With r2SCAN meta-GGA, we obtain for MgRh₂Sn [Fm3̄m, no. 225] a calculated band gap of 0.00 eV.